Computed values

crystal & system & theory & remark & CQ(⁹¹Zr) [MHz] \\
\hline
baddeleyite (zirconium dioxide) & Si_Zr–Si_Zr pair, charge -1, spin 1/2, about C1 symmetry, nucleus: Zr with 7 O at 2.08 to 2.46 Å, with the most spin & r2SCAN on HSE06 geometries & not checked against measurements; this charge is never the stable one & -30.3 \\